First-principles data

compound, space group, case, method, remark, result
zincblende boron arsenide, -, "Sc_B defect, minimum-energy configuration at every charge state", DFT-HSE06, not checked against measurements, "lowest principal value of the elastic dipole (positive if it expands the crystal) (charge +1, Fermi level at the valence band top) 7.6 eV; middle principal value of the elastic dipole (positive if it expands the crystal) (charge +1, Fermi level at the valence band top) 23.5 eV; highest principal value of the elastic dipole (positive if it expands the crystal) (charge +1, Fermi level at the valence band top) 23.5 eV"
monoclinic HfO2, P21/c, "F on O's site next to In on Hf's site, in its lowest form at each charge", HSEsol, not checked against measurements, "lowest principal value of the elastic dipole (positive if it expands the crystal) (charge -2, Fermi level at the valence band top) 4.9 eV; middle principal value of the elastic dipole (positive if it expands the crystal) (charge -2, Fermi level at the valence band top) 10.4 eV; highest principal value of the elastic dipole (positive if it expands the crystal) (charge -2, Fermi level at the valence band top) 16.4 eV"
wurtzite GaN, P63mc, "As on N's site next to Mn on Ga's site, in its lowest form at each charge", DFT-HSE06, not checked against measurements, lowest principal value of the elastic dipole (positive if it expands the crystal) (charge 0) 13.0 eV; middle principal value of the elastic dipole (positive if it expands the crystal) (charge 0) 25.1 eV; highest principal value of the elastic dipole (positive if it expands the crystal) (charge 0) 25.1 eV
face-centered cubic gold, -, "Nb_Au-V_Au, most stable configuration on the diffusion path", DFT-r2SCAN, the same calculation in PBEsol missed its lab check, lowest principal value of the elastic dipole (positive if it expands the crystal) -7.2 eV; middle principal value of the elastic dipole (positive if it expands the crystal) -6.8 eV; highest principal value of the elastic dipole (positive if it expands the crystal) -6.8 eV
diamond-cubic Ge, Fd-3m, "As on Ge's site next to Sb on Ge's site, in its lowest form at each charge", DFT-HSE06, -, lowest principal value of the elastic dipole (positive if it expands the crystal) (charge 0) 4.0 eV; middle principal value of the elastic dipole (positive if it expands the crystal) (charge 0) 4.0 eV; highest principal value of the elastic dipole (positive if it expands the crystal) (charge 0) 10.0 eV
monoclinic zirconia, "P2₁/c, monoclinic", "F_O-Nb_Zr, minimum-energy configuration at every charge state", DD-r2SCAN, the supercell may bias an open shell's anisotropy; not checked against measurements, "lowest principal value of the elastic dipole (positive if it expands the crystal) (charge +1, Fermi level at the valence band top) -6.5 eV; middle principal value of the elastic dipole (positive if it expands the crystal) (charge +1, Fermi level at the valence band top) -1.5 eV; highest principal value of the elastic dipole (positive if it expands the crystal) (charge +1, Fermi level at the valence band top) 0.3 eV"
diamond cubic silicon, -, "Au_Si-Crᵢ, minimum-energy configuration at every charge state", DFT-r2SCAN, the spin is unsure, "lowest principal value of the elastic dipole (positive if it expands the crystal) (charge +1, Fermi level at the valence band top) 4.5 eV; middle principal value of the elastic dipole (positive if it expands the crystal) (charge +1, Fermi level at the valence band top) 4.5 eV; highest principal value of the elastic dipole (positive if it expands the crystal) (charge +1, Fermi level at the valence band top) 8.1 eV"
cubic Y2O3, Ia-3, "Fe on Y's site next to a vacancy of Y, in the lowest form on its migration path", DFT-r2SCAN, a rival form or path lies close; the supercell may bias an open shell's anisotropy; not checked against measurements, "lowest principal value of the elastic dipole (positive if it expands the crystal) (charge -3, Fermi level at the valence band top) -1.7 eV; middle principal value of the elastic dipole (positive if it expands the crystal) (charge -3, Fermi level at the valence band top) 2.2 eV; highest principal value of the elastic dipole (positive if it expands the crystal) (charge -3, Fermi level at the valence band top) 10.3 eV"
α-quartz silica, -, "Zr_Si-Fᵢ, minimum-energy configuration at every charge state", DFT-r2SCAN, not checked against measurements, "lowest principal value of the elastic dipole (positive if it expands the crystal) (charge -1, Fermi level at the valence band top) 5.1 eV; middle principal value of the elastic dipole (positive if it expands the crystal) (charge -1, Fermi level at the valence band top) 8.4 eV; highest principal value of the elastic dipole (positive if it expands the crystal) (charge -1, Fermi level at the valence band top) 16.7 eV"
wurtzite zinc oxide, -, "Li_Zn-Li_Zn, minimum-energy configuration at every charge state", DFT-r2SCAN, the pair may not be bound; not checked against measurements, "lowest principal value of the elastic dipole (positive if it expands the crystal) (charge -2, Fermi level at the valence band top) -7.1 eV; middle principal value of the elastic dipole (positive if it expands the crystal) (charge -2, Fermi level at the valence band top) -6.9 eV; highest principal value of the elastic dipole (positive if it expands the crystal) (charge -2, Fermi level at the valence band top) -6.4 eV"
ordered Hf₀.₅Zr₀.₅O₂, "Pc, monoclinic", "Mg_Hf-Ta_Hf, ordered alloy, lowest-energy configuration for each charge state", DFT-r2SCAN, the supercell may bias an open shell's anisotropy; not checked against measurements, lowest principal value of the elastic dipole (positive if it expands the crystal) (charge 0) -5.1 eV; middle principal value of the elastic dipole (positive if it expands the crystal) (charge 0) -3.6 eV; highest principal value of the elastic dipole (positive if it expands the crystal) (charge 0) -0.7 eV
wurtzite aluminum nitride, -, "Hf_Al-Zr_Al, minimum-energy configuration at every charge state", DFT-HSE06, not checked against measurements, "lowest principal value of the elastic dipole (positive if it expands the crystal) (charge +1, Fermi level at the valence band top) 20.6 eV; middle principal value of the elastic dipole (positive if it expands the crystal) (charge +1, Fermi level at the valence band top) 24.1 eV; highest principal value of the elastic dipole (positive if it expands the crystal) (charge +1, Fermi level at the valence band top) 25.3 eV"